[PBEsol] ordered W₀.₅Mo₀.₅Si₂ [Cmmm, No. 65], neutral W antisite on the Mo site, 36-atom supercell: density of states within about 0.4 eV of the Fermi level = 0.125 states/eV per atom
[MACE-MPA-0+D3(BJ) (machine-learned potential)] gray As [R-3m], sheet, 4 layers: cleavage energy = 0.7 J/m²